NaSCN (Pnma), (011) surface
functional: the study of adsorption in HSE06+D4 (starting from r2SCAN's structures)
adsorption energy of H by HSE06+D4: 1.39 eV

monoclinic Sr$_{2}$Ag(AsO$_{4}$)$_{2}$ (#12), (001)-oriented surface
functional: the study of adsorption in HSE06+D4 (starting from r2SCAN's structures)
adsorption energy of H by HSE06+D4: -1.73 eV

cubic Ti$_{2}$MoIr (#225), (110)-oriented surface
functional: the study of adsorption in HSE06+D4 (starting from r2SCAN's structures)
adsorption energy of H by HSE06+D4: -1.41 eV

tetragonal Cd$_{4}$BeTe$_{5}$ (#82), (210)-oriented surface
functional: the study of adsorption in HSE06+D4 (starting from r2SCAN+rVV10's structures)
adsorption energy of H by HSE06+D4: 1.43 eV

monoclinic Cu$_{2}$HgGeTeSe$_{3}$ (#8), (010)-oriented surface
functional: the study of adsorption in HSE06+D4 (starting from r2SCAN's structures)
remark: at this coverage
adsorption energy of H by HSE06+D4: 0.77 eV

rhombohedral ZnAlSbTe (#160), (11$\bar{2}$0)-oriented surface
functional: the study of adsorption in HSE06+D4 (starting from r2SCAN+rVV10's structures)
adsorption energy of H by HSE06+D4: 0.38 eV

orthorhombic K$_{2}$Au$_{3}$ (#71), (001)-oriented surface
functional: the study of adsorption in HSE06+D4 (starting from r2SCAN's structures)
adsorption energy of H by HSE06+D4: 0.16 eV

monoclinic Cu$_{4}$GeS$_{4}$ (#14), (010)-oriented surface
functional: the study of adsorption in HSE06+D4 (starting from r2SCAN's structures)
adsorption energy of H by HSE06+D4: 0.75 eV

triclinic barium pyrovanadate (Ba$_{2}$V$_{2}$O$_{7}$) (#2), (010)-oriented surface
functional: the study of adsorption in HSE06+D4 (starting from r2SCAN's structures)
adsorption energy of H by HSE06+D4: -0.19 eV

orthorhombic Ti$_{3}$IrN (#63), (130)-oriented surface
functional: the study of adsorption in HSE06+D4 (starting from r2SCAN's structures)
adsorption energy of H by HSE06+D4: -1.245 eV

hexagonal CaGa$_{2}$P$_{2}$ (#194), (10$\bar{1}$0)-oriented surface
functional: the study of adsorption in HSE06+D4 (starting from r2SCAN+rVV10's structures)
adsorption energy of H by HSE06+D4: -0.73 eV

tetragonal LaPd$_{2}$Si$_{2}$ (#139), (103)-oriented surface
functional: the study of adsorption in HSE06+D4 (starting from r2SCAN's structures)
adsorption energy of H by HSE06+D4: -0.67 eV
adsorption energy of CO by HSE06+D4: -1.45 eV
adsorption energy of H less that of CO by HSE06+D4: 0.79 eV

Rb2Pb2Se3 (P21/c), (001) surface, slab: large
functional: the study of adsorption in HSE06+D4 (starting from r2SCAN+rVV10's structures)
adsorption energy of H by HSE06+D4: 0.96 eV

monoclinic Sc$_{3}$SiTe$_{2}$ (#12), (131)-oriented surface
functional: the study of adsorption in HSE06+D4 (starting from r2SCAN's structures)
adsorption energy of H by HSE06+D4: -0.03 eV

KZnAs (P63/mmc), (0001) surface
functional: the study of adsorption in HSE06+D4 (starting from r2SCAN's structures)
remark: at this coverage
adsorption energy of H by HSE06+D4: 0.82 eV

orthorhombic ScTi$_{2}$N$_{3}$ (#71), (010)-oriented surface
functional: the study of adsorption in HSE06+D4 (starting from r2SCAN's structures)
adsorption energy of H by HSE06+D4: 0.16 eV
adsorption energy of Cl by HSE06+D4: -2.08 eV
adsorption energy of H less that of Cl by HSE06+D4: 2.24 eV